First-principles data

Crystal; Symmetry; Case; Theory; Remark; Surface energy [J/m2]; observed
CdZn4Se2Te3(0 1 0) surface; Cm; 6.3 Å thick; r2SCAN meta-GGA; -; 0.36; -
Pd5CuIn4; P4/mmm; (110) surface, 9.1 Å film; SOGGA; doubtful: it includes the strain energy of another functional's geometry; 1.18; -
LaCoC2(0 1 0) surface; Cc; 5.4 Å thick; r2SCAN meta-GGA; -; 1.32; -
RbLiBr2(1 0 0) surface; Immm; 8.5 Å thick; DFT (PBEsol); -; 0.23; -
Ga(1 1 0) surface; Cmcm; 15.7 Å thick; DFT (PBEsol); -; 0.59; Ga (Cmce): mean surface energy = 0.77 J/m² (293 K)
MnSn4Te5(1 1 0) surface; I4; 6.9 Å thick; r2SCAN meta-GGA; not the ground state; 0.21; -
Ba5Sr4Mg(1 0 1) surface; P4/mmm; 12.9 Å thick; r2SCAN+SOC; doubtful: it includes the strain energy of another functional's geometry; 0.43; -
Ca2CdSb2(0 1 0) surface; Pnma; 9.2 Å thick; DFT (PBEsol); -; 0.83; -
Ti4NbN4(1 0 0) surface; I4/m; 13.3 Å thick; HSE06 hybrid DFT; doubtful: it includes the strain energy of another functional's geometry; 2.38; -
PtGeS(1 0 0) surface; Pca21; 5.9 Å thick; MACE-MPA-0 (machine-learned potential); -; 0.51; -
HfCoGe(1 0 0) surface; Pnma; 9.6 Å thick; HSE06 hybrid DFT; doubtful: it includes the strain energy of another functional's geometry; 2.24; -
Zr2Ag3(1 0 0) surface; P4/nmm; 7.0 Å thick; PET-OMat-S (machine-learned potential); -; 1.51; -
Mg2IrSi2(1 0 0) surface; P4/mbm; 9.3 Å thick; HSE12s+SOC; doubtful: it includes the strain energy of another functional's geometry; 1.76; -
Ru2Co2NiAl5; Amm2; (010) surface, 4.1 Å film; DFT (PBEsol); -; 2.48; -
SrCa5Zn4(1 1 0) surface; P4/mmm; 7.8 Å thick; HSE06 hybrid DFT; doubtful: it includes the strain energy of another functional's geometry; 0.56; -
Sc4AsS3(1 0 0) surface; I4/mmm; 10.4 Å thick; WC; doubtful: it includes the strain energy of another functional's geometry; 0.74; -
Ba2TeH2(1 0 1) surface; I4/mmm; 12.4 Å thick; vdW-DF3-opt2; doubtful: it includes the strain energy of another functional's geometry; 0.63; -
Co2PtNi4(0 1 0) surface; Imm2; 3.5 Å thick; AM05; doubtful: it includes the strain energy of another functional's geometry; 2.85; -
PdPt2NiGe2(11-20) surface; P3m1; 6.0 Å thick; MACE-MPA-0 (machine-learned potential); -; 1.26; -
La2S3(0 1 0) surface; C2/m; 6.3 Å thick; HISS; doubtful: it includes the strain energy of another functional's geometry; 0.49; -
Co4CuGa5(1 1 0) surface; P4/mmm; 6.0 Å thick; DFT (PBEsol); -; 1.58; -
FrPbCO3F(11-20) surface; P-6m2; 8.1 Å thick; DFT (PBEsol); doubtful: the cell isn't fully relaxed; 0.24; -
Ti2Nb3N5(0 0 1) surface; C2/m; 4.8 Å thick; HSE06 hybrid DFT; doubtful: it includes the strain energy of another functional's geometry; 2.09; -
LaRh2Si2N; I4/mmm; (100) surface, 4.0 Å film; r2SCAN meta-GGA; -; 1.71; -
Ti2Co2Al(1 0 0) surface; P4/mbm; 6.8 Å thick; DFT-LDA; doubtful: it includes the strain energy of another functional's geometry; 2.56; -
BaSF(1 0 0) surface; C2/m; 8.8 Å thick; r2SCAN meta-GGA; -; 0.71; -
NbPdSi(10-10) surface; P-62m; 9.2 Å thick; mBEEF; doubtful: it includes the strain energy of another functional's geometry; 2.00; -
VRu3Ge2; P4/mmm; (101) surface, 5.7 Å film; r2SCAN meta-GGA; -; 2.15; -
ZrCuGe(0 0 1) surface; Pnma; 3.7 Å thick; PET-OMat-S (machine-learned potential); -; 1.67; -
Cs4RuO4; C2/m; (010) surface, 13.2 Å film; MACE-MPA-0 (machine-learned potential); -; 0.37; -
Au2CuSn4(0 0 1) surface; C2/m; 5.9 Å thick; PET-OMAD-S (machine-learned potential); -; 0.50; -
Hf5C4N; C2/m; (100) surface, 18.7 Å film; r2SCAN meta-GGA; -; 4.25; -